DFT results

crystal	symmetry	method	remark	ΔE relative to the P4mm configuration [meV per atom]
Cs2Ca2PAs	I-4m2	BEEF-vdW	doubtful: it includes the strain energy of another functional's geometry	-0.744
Bi2 Na2 O2 S1 Se1	Cm	vdW-DF-cx	doubtful: it includes the strain energy of another functional's geometry	9.326
Ag2 F2 Se1 Sr2 Te1	Cm	r2SCANh	doubtful: it includes the strain energy of another functional's geometry	3.050
Au1 Mg1 Pt1 Ta1	P4/mmm	r2SCAN	doubtful	19.69
LuScNb2Si2	Ima2	OFR2	doubtful: it includes the strain energy of another functional's geometry	-3.919
Ag1 Co2 Cu1	Pmma	EAM (force field)	-	1.293
Bi1 K2 Mg2 Sb1	Pmma	PBEsol	-	-0.194